{"compound": "MgVO3", "space_group": "Cmcm", "system": "(010) slab, 5.1 Å film", "method": "DFT-HSE06", "electron affinity [eV]": 3.08}
{"compound": "ordered SnS1.5Te0.5", "system": "Nb_Sn (next to 4 S and 2 Te) in a sheet, 1 in 12", "method": "DFT-r2SCAN", "remark": "doubtful", "substitutional energy [eV]": -1.08}
{"compound": "YScPd2", "system": "slab model of the (110) surface, about 7 Å thick, with Ni for the outermost Pd", "method": "DFT-r2SCAN", "theoretical energy band gap [eV]": 0.00}
{"compound": "ordered PtS0.25Se1.75", "space_group": "P3m1", "system": "P_Se (site 1 of 7), 1 in 21", "method": "vdW-DF-cx", "average DOS within approximately ±0.4 eV of the Fermi level [states/eV per atom]": 0.224}
{"compound": "La2Ru3Co", "space_group": "R-3m", "system": "Ru_La^×, 24-atom cell", "method": "DFT-PBEsol", "mean outward relaxation of the nearest neighbours around the defect [Å]": -0.134, "maximum host-atom displacement Δr_max [Å]": 0.199}
{"compound": "MgZn2S3", "space_group": "I-4m2", "system": "(100) slab, 3.8 Å film", "method": "r²SCAN+D4", "remark": "doubtful: it includes the strain energy of another functional's geometry", "E_surf [J/m^2]": 0.58}
{"compound": "Ta5VPt2", "space_group": "P-4m2", "system": "Cu substituting for Pt, 1 in 8", "method": "DFT-r2SCAN", "average DOS within approximately ±0.4 eV of the Fermi level [states/eV per atom]": 0.827, "spin polarization P close to the Fermi level [%]": 12.14, "total magnetization of the cell [Bohr magnetons]": 4.165, "largest local spin magnetic moment μ_spin [Bohr magnetons]": 1.170}
{"compound": "Cs2NiAs2", "space_group": "C2/c", "system": "Se substituting for As, 1 in 12", "method": "DFT-r2SCAN", "total magnetization of the cell [Bohr magnetons]": 1, "largest local spin magnetic moment μ_spin [Bohr magnetons]": 0.251}
{"compound": "NiTeS", "system": "Va_Ni^× in a sheet, 36-atom cell", "method": "DFT-PBEsol", "theoretical gap between the highest occupied and lowest unoccupied levels [eV]": 0.000}
{"compound": "TaTi2SiC4", "space_group": "P3m1", "system": "(11-20) slab, 4.9 Å film", "method": "DFT-r2SCAN", "WF [eV]": 3.94}
{"compound": "ordered Sn0.4Si0.1Ge0.5", "space_group": "Cm", "system": "Si_Ge^× (site 3 of 5), 30-atom cell, from the pure elements", "method": "DFT-PBEsol", "formation enthalpy [eV]": 0.16}
{"compound": "Mg2Ag5Cu", "space_group": "Pbam", "system": "Au_Mg, 1 in 8", "method": "DFT-HSE06", "substitutional energy [eV]": 0.32}
{"compound": "trimanganese silicide", "space_group": "Pmmn", "system": "(001) slab, 4.2 Å film", "method": "DFT-PBEsol", "remark": "doubtful: the cells may differ in a second way, such as a distortion that only some of them made, so their differences needn't come from the stated change", "E_surf [J/m^2]": 2.34}
{"compound": "TaWSe3Te", "space_group": "P3m1", "method": "r²SCAN+rVV10", "unit-cell parameter a [Å]": 3.432, "unit-cell edge length c [Å]": 26.58}
{"compound": "ZrPdAg", "space_group": "P63/mmc", "system": "(11-20) slab, 7.1 Å film", "method": "PET-OMAD-S (machine-learned potential)", "E_surf [J/m^2]": 1.37}
{"compound": "KCeSiS4", "space_group": "P21", "method": "EV93", "largest local spin magnetic moment μ_spin [Bohr magnetons]": 0.988}
{"compound": "Ta4FeCo", "space_group": "I422", "system": "(100) surface, 12.1 Å film", "method": "DFT-HSE06", "WF [eV]": 3.41}
{"compound": "TiNiGe2", "space_group": "P4/nmm", "system": "(100) surface, 5.5 Å film", "method": "DFT-r2SCAN", "average DOS within approximately ±0.2 eV of the Fermi level [states/eV per atom]": 0.696}
{"compound": "K2TaNbO6", "space_group": "Fm-3m", "method": "DFT-HSE06", "bulk modulus [GPa]": 208}
{"compound": "Zr2TiSe3Te3", "space_group": "Cm", "method": "r²SCAN+D3(BJ)", "average DOS within approximately ±0.2 eV of the Fermi level [states/eV per atom]": 0.185}
{"compound": "PbCd3Se3S", "space_group": "Cm", "method": "DFT-PBEsol", "me* [m0]": 0.27}
{"compound": "IrRhNi2", "space_group": "P4mm", "system": "Cu_Ni (next to 4 Ir and 8 Ni), 1 in 16", "method": "DFT-PBEsol", "substitutional energy [eV]": 0.18}
{"compound": "Sc2BiSbO8", "space_group": "Cmmm", "method": "DFT-r2SCAN", "atomic volume [Å³/atom]": 12.4}
{"compound": "Zr4InSiC2", "space_group": "P-6m2", "system": "Va_Zr^× (site 2 of 2), 32-atom cell", "method": "optPBE-vdW", "average DOS within approximately ±0.4 eV of the Fermi level [states/eV per atom]": 0.444}